NaLaMgTeO$_6$ in #11
functional: HSE06 hybrid DFT
calculated least direct gap: 4.74 eV

InCr$_5$Te$_8$ in #12
functional: DFT (PBE)
largest atomic moment: 2.96 μB
magnetisation: 0.10 T
size of the spin polarisation at Fermi level: 74 %
lead of parallel spins over the best other order: -3 meV per magnetic atom

RbGa$_2$NbO$_6$ in #182
functional: r²SCAN+rVV10
volume: 15.6 Å³/atom

Li$_2$MnN$_2$ in #141
functional: r2SCAN meta-GGA
net magnetic moment: 0.00 μB/atom

Al$_2$HfSe$_4$ in #156
functional: HSE06 hybrid DFT
calculated band gap: 1.26 eV

Pb$_2$TiVO$_6$ in #107
functional: r²SCAN+U
largest atomic moment: 0.71 μB
magnetisation: 0.00 T
lead of parallel spins over the best other order: -6 meV per magnetic atom

Ba4Mn2Fe2O9 in C2
functional: r2SCAN meta-GGA
formation energy: -2.34 eV/atom

FeAl in Pm-3m, no spin
functional: r2SCAN meta-GGA
net magnetic moment: 0.00 μB/atom

Li$_7$N$_2$Cl in #63
functional: r2SCAN meta-GGA
formation energy: -0.69 eV/atom

Si$_5$As$_3$H in #12, gap: G0W0, wavelength: 589, thickness: 500
functional: G0W0 from r²SCAN
calculated band gap by G0W0 to which the spectrum is moved: 1.81 eV

KTl$_2$GaF$_6$ in #225
functional: HSE06 hybrid DFT
formation energy: -2.47 eV/atom

MgTaNb in #129
functional: r2SCAN meta-GGA
largest atomic moment: 0.57 μB
magnetisation: 0.00 T
size of the spin polarisation at Fermi level: 0.0 %
lead of parallel spins over the best other order: -3 meV per magnetic atom